First-principles data

Task: estimate the r2SCAN+rVV10 result for Rb7Al6Si6 (space group I4/mmm, tetragonal).
Answer: theoretical band gap 0.00 eV

Task: estimate the PBEsol result for WAl2 (space group I4/mmm, tetragonal).
Answer: theoretical band gap 0.00 eV